We ran the bands' velocities (r2SCAN, with PBEsol's spin-orbit correction) on ordered Ta0.5Nb0.5Mo [Fm-3m] (spin-orbit: if heavy) and found that its r2SCAN plasma energy including any spin-orbit correction is 7.93 eV.